Computed values

formula  space group  case  functional  total magnetic moment per atom [μB per atom]
tetragonal Fe2LuSi3  I4/mmm, #139  -  DFT-PBE  0.16
orthorhombic Ni5Pt4Fe2Co  Pmm2, #25  -  DFT-r2SCAN  1.16
trigonal PtTiSe2Te2  P-3m1, #164  at 1 GPa  rev-vdW-DF2  0.05
ScBiFe2O6  R3  spins ferromagnetic  DFT (LDA)  0.59